(010) Ga2AlP2Sb surface (space group #8), t_film = 8.0 Å | r2SCAN meta-GGA | surface energy σ 0.75 J/m²